{"formula": "PdPtAgGa", "sg": "I4/mmm", "case": "+1% biaxial strain in the (001) plane", "xc": "r2SCAN+D3(BJ)+SOC", "near-Fermi-level density of states (DOS, window half-width ≈ 0.2 eV) [states/eV per atom]": 0.272, "E_strained − E_unstrained [meV atom⁻¹]": 1.563, "average in-plane normal stress (+ tensile, − compressive) [GPa]": 1.553}
{"formula": "Ag5Mg", "sg": "F-43m, cubic", "xc": "hybrid DFT (HSE06)", "compression modulus [GPa]": 73}